The N_i-Sb_Si complex in diamond cubic silicon (charge +1, spin 1/2, about Cs symmetry, nucleus: Si with 1 N at 1.73 Å and 2 Si at 2.29 Å, with the most spin) was studied in DD-PBE0 on HSE06 geometries (remark: sensitive to the k-mesh), where its net spin on the atom (in its Voronoi cell) equals 0.372 electrons.